amorphous TiSi2O6, one CH4 molecule, at one cell's bottleneck, in a ring of 1 Ti, 7 Si and 8 O atoms, centred 1.74 Å from the nearest atom of the undisturbed glass, closest contact H to O 2.19 Å; r²SCAN+rVV10 (remark: a learned potential made the glass); jump length across the barrier 6.2 Å; largest shift in position of a glass atom from before to after the hop 0.7 Å; hopping barrier for that one jump from its shallower minimum, using coarser settings 1.57 eV; saddle-point energy of that single hop relative to its lower-energy endpoint (lower-precision settings) 1.73 eV